Computed values

| formula | symmetry | system | theory | Seebeck coefficient at 600 K (doping 1e+18 per cm³) [μV/K] | Seebeck coefficient at 600 K (doping 1e+19 per cm³) [μV/K] | Seebeck coefficient at 600 K (doping 1e+20 per cm³) [μV/K] | Seebeck coefficient at 600 K (doping 1e+21 per cm³) [μV/K] |
|---|---|---|---|---|---|---|---|
| ordered Mg0.75Zn0.25Se | P-43m | holes | r2SCAN with spin–orbit coupling | 684 | 486 | 293 | 131 |
| WNa5O4N | Cmc21 | conduction electrons | r2SCAN with spin–orbit coupling | -718 | -520 | -323 | -137 |
| wurtzite AlSb | - | conduction electrons | r2SCAN with spin–orbit coupling | -692 | -493 | -296 | -113 |
| NaCl-type BaS | - | holes | r2SCAN with spin–orbit coupling | 776 | 578 | 383 | 207 |